Simulation summary

At the DFT-PBEsol level, CsPbInBr5Cl [P1, triclinic] shows a nearest-neighbor distance averaged over Br atoms of 2.688 Å.
According to DFT-HSE06, a Ba2Si3O8(001) slab [P21/c, monoclinic] (13.9 Å slab) has a theoretical min. direct gap of 2.511 eV.
At the DFT-PBEsol level, Sr3Ag11 [C2/m] shows a density of states within about 0.4 eV of the Fermi energy of 0.343 states/eV per atom.
At the DFT-r2SCAN level, Co4ZnGa3 [P4/mmm, tetragonal] shows an E_form of -0.1 eV atom⁻¹.
At the DFT-r2SCAN level, a Ru4RhAl5(110) slab [P4/m, tetragonal] (9.4 Å slab) shows a surface formation energy of 2.8 J m⁻².
At the AM05 level, an Y3ScAl4(110) slab [P4/mmm, tetragonal] (9.9 Å slab) (remark: doubtful: it includes the strain energy of another functional's geometry) shows a surface formation energy of 1.3 J m⁻².
According to DFT-HSE06, the (100) surface of RuRh2Pt [I-4m2] (7.6 Å film) has an E_vac − EF of 5.3 eV.
At the DFT-PBEsol level, a Be_Fe center in L12 Fe3Ge (1 in every 24 substituted) (remark: doubtful) shows a ΔE_sub of 0.1 eV.
According to DFT-r2SCAN, In3Ga2Sn2 [C2/m, monoclinic] has a cell length a of 10.24 Å, a b of 5.214 Å, a lattice constant c of 6.432 Å, a crystal density of 6.999 g/cm^3, a ⟨dNN⟩ of 2.888 Å and a conventional-cell β of 94.36 °.
At the DFT-PBEsol level, an Al_Ga⁰ center in Sr2GaAl7 [P-4m2, tetragonal] (40-atom supercell) shows a density of states within about 0.4 eV of the Fermi energy of 0.278 states/eV per atom.
According to r²SCAN+SOC, a Zn_S⁰ center (next to 1 Cd and 3 Zn) in CdZn3S2Te2 [Pm, monoclinic] (32-atom supercell, referenced to the pure elements) has an E_form of 4.1 eV.
At the SOGGA level, a Na_Zr center in AlB2-type ZrB2 (with 5.56% sodium) shows a density of states within about 0.4 eV of the Fermi energy of 0.113 states/eV per atom.
At the DFT-r2SCAN level, a Sn_V center in CoVO4 [C2/m, monoclinic] (1 in every 6 substituted) shows a theoretical max. energy gap near EF of 0.440 eV and a theoretical energy gap between occupied and unoccupied states of 0.440 eV.
According to DFT-HSE06, a H_i⁰ center in CaInAlS4 [Cmcm, orthorhombic] (28-atom supercell) has a theoretical max. energy gap near EF of 1.650 eV and a theoretical energy gap between occupied and unoccupied states of 0.000 eV.
According to DFT-r2SCAN, K substituting for Ba in BaMg2Ga6 [Immm] (1 in 4) has a ΔE_sub of 1.5 eV.
According to r²SCAN+D4, InAlN2 [Pmn21, orthorhombic] has a theoretical max. energy gap near EF of 1.492 eV and a theoretical energy gap between occupied and unoccupied states of 1.492 eV. In experiments on Al0.5In0.5N (alloy, wurtzite, P63mc), the optical gap is 2.56 eV (film, sputtered on sapphire, degenerate n-type 10^20-10^21 cm-3, Burstein-Moss shifted).
At the r²SCAN+D3(BJ)+SOC level, Ti-site vanadium in L12 TiIr3 (1 in every 8 substituted) shows a density of states within about 0.4 eV of the Fermi energy of 0.639 states/eV per atom.
According to HSE06+D3, AuPS2 [Pm] has a volume of 23 A^3/atom.
According to DFT-PBEsol, a Ti_Co center in C15 TaCo2 (1 in every 16 substituted) has a ΔE_sub of -0.1 eV.
According to SOGGA, a two-dimensional crystal of Ca2MnI6 [P-31m, trigonal] (2 monolayers) has a valence band maximum below the vacuum level of 5.9 eV.
According to DFT-PBEsol, a Zr5NbC6(010) slab [C2/m, monoclinic] (14.7 Å slab) has a surface formation energy of 3.4 J m⁻².
According to DFT-r2SCAN, Ti2TaCo3 [P4/mmm, tetragonal] has an E_form of -0.2 eV atom⁻¹.
According to r²SCAN+rVV10, a V_Ti⁰ center (next to 2 C and 1 N) in Ti8C3N2 [C2/m, monoclinic] (26-atom supercell, referenced to the pure elements) has an E_form of 4.1 eV.
At the DFT-r2SCAN level, an AgBiSF2(100) slab [Cmcm, orthorhombic] (5.7 Å slab) shows a valence band maximum below the vacuum level of 6.5 eV.
At the DFT-r2SCAN level, Sc substituting for Ti (site 2 of 2) in BaTiO3 [C2221] (1 in 6) (remark: doubtful) shows a ΔE_sub of 1.7 eV.
According to mBEEF, the (11-20) surface of CaAg2Se2 [P-3m1] (4.3 Å film) has a valence band maximum below the vacuum level of 5.1 eV.
At the AM05 level, a La_Sr center in SrMg2InSn [I4mm, tetragonal] (1 in every 9 substituted) shows a density of states within about 0.4 eV of the Fermi energy of 0.326 states/eV per atom.
According to r²SCAN+rVV10, a TiNi2(10-10) slab [P63/mmc, hexagonal] (8.1 Å slab) has an E_vac − EF of 4.3 eV.
At the DFT-PBEsol level, HfTiSi [P-62m, hexagonal] shows a density of states within about 0.2 eV of the Fermi energy of 0.512 states/eV per atom, an arithmetic mean of the Voigt and Reuss shear moduli of 94.00 GPa, a modulus of elasticity (Hill average) of 234.0 GPa, an elastic constant C11 of 281.4 GPa, an elastic constant C12 of 80.29 GPa and an elastic constant C13 of 112.4 GPa.
At the DFT-PBEsol level, a Zn_Al⁰ center in Ti2Ir2Co2ZnAl [P-4m2, tetragonal] (32-atom supercell) shows a density of states within about 0.4 eV of the Fermi energy of 0.467 states/eV per atom, a spin polarisation of the electronic states near the Fermi level of 30.40 %, a M_tot per cell of 2.929 μ_B and a largest atomic spin magnetic moment of 0.450 μ_B.
According to TM, a V_Rh⁰ center in Mg4Rh2Ag3 [P-3m1, trigonal] (36-atom supercell, referenced to the pure elements) (remark: doubtful: it includes the strain energy of another functional's geometry) has an E_form of 1.2 eV.
At the DFT-HSE06 level, Sn4MgZnO6 [Pm, monoclinic] shows a theoretical E_gap of 1.9 eV.